Simulation summary

DFT (PBEsol) predicts that rutile VO2 (ε_biaxial = +1.6%, strain plane (001)) has an electronic density of states near the Fermi level (within about 0.4 eV) of 0.544 states/eV per atom, a spin polarization near the Fermi level of 65.77 % and a maximum local spin moment of 0.992 μB.